Simulation summary

Calculations on triclinic HfZrO4 (001) [baddeleyite (001)] grown on cubic HfO2 (110), lattice match 2 with r²SCAN+rVV10 yield a W_sep of 2.05 J/m2, a smallest cross-interface atomic separation of 1.98 Å and an interface dipole barrier of 1.01 eV.
With r²SCAN+rVV10, we obtain for Sb (01-15) grown on Mo2N (001) a W_sep of 1.97 J/m2, a smallest cross-interface atomic separation of 2.75 Å and a contact potential difference of 0.421 eV.
With r²SCAN+rVV10, we obtain for Nb (111) grown on cubic ZrO2 (111), lattice match 2 (remark: this method failed a lab check: work of separation) a W_sep of 1.64 J/m2.
With r²SCAN+rVV10, we obtain for Nb4AlC3 (0001) grown on TaB2 (0001) a W_sep of 5.93 J/m2, a smallest cross-interface atomic separation of 3.02 Å and a contact potential difference of -0.286 eV.
With r²SCAN+rVV10, we obtain for Zr3GeO8 (001) grown on HfO2 (001) (Pbca) a W_sep of 3.33 J/m2, a smallest cross-interface atomic separation of 2.11 Å and an interface dipole barrier of -0.618 eV.
Calculations on Sr3BiN (110) grown on CsS (101) with r²SCAN+rVV10 yield a W_sep of 0.648 J/m2, a smallest cross-interface atomic separation of 3.03 Å and an interface dipole barrier of 1.19 eV.
With r²SCAN+rVV10, we obtain for TiO2 (112) (I4_1/amd) grown on ScF3 (110) a W_sep of 1.26 J/m2, a smallest cross-interface atomic separation of 1.96 Å and an interface dipole barrier of -1.76 eV.
Calculations on I4/mmm TiAl3(112) on P4/mmm TiAl(101) with r²SCAN+rVV10 yield a W_sep of 3.77 J/m2, a smallest cross-interface atomic separation of 2.72 Å and a contact potential difference of -0.175 eV.
With r²SCAN+rVV10, we obtain for Fm-3m Ag(110) on R-3m PtCoO2(01-12), fit 2 a W_sep of 1.66 J/m2, a smallest cross-interface atomic separation of 2.50 Å and a contact potential difference of -0.829 eV.
With r²SCAN+rVV10, we obtain for Pm-3m AuZn(111) on Fm-3m Cu(111) a W_sep of 2.68 J/m2, a smallest cross-interface atomic separation of 2.43 Å and a contact potential difference of -0.504 eV.
Calculations on Fm-3m KCl(110) on I4122 CdAs2(110) with r²SCAN+rVV10 yield a W_sep of 0.464 J/m2, a smallest cross-interface atomic separation of 2.48 Å and an interface dipole barrier of -0.999 eV.
With r²SCAN+rVV10, we obtain for ZnSe (110) grown on ZnCN2 (110) a W_sep of 0.423 J/m2, a smallest cross-interface atomic separation of 2.03 Å and an interface dipole barrier of -0.109 eV.